Simulation summary

a-SiO$_2$ slab with 4.1 surface OH per nm², reaction O-H* + Mo(cht)(CO)3 → O-Mo(CO)3(cht·H)* (Mo(cht)(CO)3 = tricarbonyl(cycloheptatriene)molybdenum) at a full inhibitor layer of acetic acid (bound by AcOH + OH* → C2H3O2* + H2O; 3.4 per nm²), 1.45 nm² supercell, gas pressure 10 Pa
functional: transition-state theory on HSE06-D3(BJ)//r2SCAN+rVV10
remark: not checked against measurements; one patch of a glass that a learned potential made; the slab has a lower form; with estimated vibrations
base-10 logarithm of the unimolecular rate constant from the adsorbed state in s⁻¹ at 250 °C: -7.4

amorphous Si$_3$N$_4$ with surface densities of 4.3 NH$_2$ and 4.3 NH per nm², reaction N-H* + MoCl5 → N-MoCl4* + HCl at a full inhibitor layer of 1,2-ethanedithiol (bound by ethanedithiol + NH2* → C2H5S2* + NH3; 3.4 per nm²), 1.16 nm² supercell, gas pressure 10 Pa
functional: transition-state theory on HSE06-D3(BJ)//r2SCAN+rVV10
remark: not checked against measurements; its edge-sharing tetrahedra may be unusually reactive; one patch of a glass that a learned potential made; the reference layer relaxed to a lower form; the slab has a lower form; with estimated vibrations
base-10 logarithm of the unimolecular rate constant from the adsorbed state in s⁻¹ at 400 °C: -5.5

a-HfO$_2$ slab with 6.7 surface OH per nm², reaction Hf(NMe2)4 → HfC8H24N4(H)* (in which the surface's O-H bond parts, with what it took from the surface in brackets; Hf(NMe2)4 = tetrakis(dimethylamido)hafnium) at a full inhibitor layer of methoxytrimethylsilane (bound by SiMe3(OMe) + H* → SiC3H9* + CH4O; 2.5 per nm²), less one molecule per cell,, 1.19 nm² supercell, gas pressure 10 Pa
functional: transition-state theory on HSE06-D3(BJ)//r2SCAN+rVV10
remark: not checked against measurements; from a constrained structure, not a true saddle; one patch of a glass that a learned potential made; with estimated vibrations
base-10 logarithm of the unimolecular rate constant from the adsorbed state in s⁻¹ at 250 °C: 6.0

a-Al$_2$O$_3$ slab with 7.2 surface OH per nm², reaction GeH4 → GeH3* + H*, 1.11 nm² supercell, gas pressure 10 Pa
functional: transition-state theory on rev-vdW-DF2//r2SCAN+rVV10
remark: this method missed its lab check on sticking probabilities; includes a surface proton's move; one patch of a glass that a learned potential made; the slab has a lower form; with estimated vibrations
base-10 logarithm of the unimolecular rate constant from the adsorbed state in s⁻¹ at 250 °C: 0.9